First-principles data

YCd2PO6 [R-3]; HSE; computed smallest direct gap 3.668 eV
Li3Nb3FeOs2Sn3 [Imm2]; GGA-PBEsol; isotropic aggregate V_S 2.831 km s⁻¹; θ_D from elastic constants 380.8 K
Ga₄NP₂As [#160], P = 6 GPa; GGA-PBEsol; cell volume per atom 17.4 A^3/atom
Ti₂HgCl₄ [#12]; HSE06+D3(BJ); computed E_gap 0.62 eV